Computed values

crystal  symmetry  system  functional  formation energy per atom [eV atom⁻¹]
trigonal strontium sulfide (Sr2S)  P-3m1, No. 164  without spin polarization  DFT-r2SCAN  -1.6